Computed values

## KAg2SbTe4 (I-42m), (100) surface, 18.3 Å film
DFT (PBEsol) results
VBM depth below vacuum: 4.58 eV

## ilmenite-type MgSnO3 (R-3), (11-20) surface, 10.6 Å film
DFT (PBE) results
VBM depth below vacuum: 6.80 eV

## zinc-blende SiGe(1 1 0) slab (F-43m), hydrogen-terminated film, 7.8 Å thick
DFT (PBE) results
VBM depth below vacuum: 4.56 eV

## Bi2Sb2SeTe5, neutral antisite Se on the Te sublattice (next to 1 Bi and 2 Sb) in a sheet, 20-site supercell
PBE0@PBE results
remark: doubtful
VBM depth below vacuum: 5.84 eV

## potassium nitrate phase IV(0 1 0) slab, film thickness 5.3 Å
PBEsol+D3 results
VBM depth below vacuum: 5.69 eV

## InGa3Se4, Hg substituting for In in a sheet, 1 in 4
HSE06 hybrid DFT results
remark: doubtful
VBM depth below vacuum: 6.00 eV

## Sn2S3Se (Cm), atomically thin sheet, 4-layer-thick film
HSE06@PBE results
remark: doubtful
VBM depth below vacuum: 6.37 eV

## wurtzite germanium carbide(10-10) slab (P63mc), hydrogen-terminated film, 14.0 Å thick
DFT (PBEsol) results
VBM depth below vacuum: 4.34 eV